Simulation summary

| Crystal | System | Theory | Remark | Base-10 logarithm of the TiN(100)-to-Si3N4 uptake rate ratio at 150 °C | Base-10 logarithm of the TiN(100)-to-Si3N4 uptake rate ratio at 250 °C |
|---|---|---|---|---|---|
| bare TiN(100) surface relative to an amorphous Si3N4 surface with NH2 and NH densities of 4.3 and 4.3 nm⁻² | initial uptake of RuO4 after the inhibitor bis(dimethylamino)dimethylsilane (100 Pa; a layer with a one-molecule gap in each cell wherever it stays), precursor at 10 Pa | transition-state theory on optB88-vdW//r2SCAN+rVV10 (no better than guessing on published processes) | r2SCAN+rVV10 missed its lab check on sticking probabilities; first steps on ideal surfaces, not a film's selectivity; one patch of a glass that a learned potential made; the slab has a lower form; this approach missed its lab check on selectivity; uptake on TiN(100) is rough | 7.9 | 7.3 |